At the the study of adsorption in HSE06+D4 (starting from r2SCAN's structures) level, the AlCuS6Zn4 (101) surface [No. 21] shows a ΔE_ads(CO) at the HSE06-D4 level of -0.73 eV. According to the study of adsorption in HSE06+D4 (starting from r2SCAN+rVV10's structures), the AlGe2Ir2PdTe3 (100) surface [No. 14] (slab: large) has a ΔE_ads(CO) at the HSE06-D4 level of -0.74 eV. According to the study of adsorption in HSE06+D4 (starting from r2SCAN's structures), the (11-24) surface of NaCuTe [P63/mmc] has a ΔE_ads(CO) at the HSE06-D4 level of -0.74 eV. According to the study of adsorption in HSE06+D4 (starting from r2SCAN's structures), the LT-H4Mg2Ni (11-1) surface (slab: large) has a ΔE_ads(CO) at the HSE06-D4 level of -0.43 eV. At the the study of adsorption in HSE06+D4 (starting from r2SCAN+rVV10's structures) level, the Ba2CsFO6Pu2 (100) surface [No. 63] (slab: large) shows a ΔE_ads(CO) at the HSE06-D4 level of -0.50 eV. At the the study of adsorption in HSE06+D4 (starting from r2SCAN+rVV10's structures) level, the AgAl2Br8 (110) surface [No. 12] shows a ΔE_ads(CO) at the HSE06-D4 level of -0.14 eV. At the the study of adsorption in HSE06+D4 (starting from r2SCAN+rVV10's structures) level, the (110) surface of ReBr3 [P21/m] (slab: large) shows a ΔE_ads(CO) at the HSE06-D4 level of -0.43 eV. According to the study of adsorption in HSE06+D4 (starting from r2SCAN+rVV10's structures), the β-MoO4Zn (010) surface (slab: large) has a ΔE_ads(CO) at the HSE06-D4 level of -0.35 eV. According to the study of adsorption in HSE06+D4 (starting from r2SCAN's structures), the As2BaTh (10-14) surface [No. 166] (slab: large) has a ΔE_ads(CO) at the HSE06-D4 level of -0.63 eV. According to the study of adsorption in HSE06+D4 (starting from r2SCAN's structures), the (001) surface of CuZn2AlS4 [P-42m] has a ΔE_ads(CO) at the HSE06-D4 level of -0.33 eV. According to the study of adsorption in HSE06+D4 (starting from r2SCAN's structures), the (001) surface of LiBaP [P4/nmm] has a ΔE_ads(CO) at the HSE06-D4 level of -0.53 eV. According to the study of adsorption in HSE06+D4 (starting from r2SCAN+rVV10's structures), the ordered Sb2Se1.5S1.5 (010) surface [No. 26] has a ΔE_ads(CO) at the HSE06-D4 level of -0.14 eV.